[r2SCAN] ScTaW2C4 in #62: total magnetic moment per atom = 0.00 μ_B/atom
[r2SCAN] Os2ZrSi in #225: total magnetic moment per atom = 0.00 μ_B/atom
[r2SCAN] Cu5HgV2O12 in #34 (remark: the magnetic order is undecided): total magnetic moment per atom = 0.00 μ_B/atom
[r2SCAN] Ti4Cd4InB6 in #156: total magnetic moment per atom = 0.00 μ_B/atom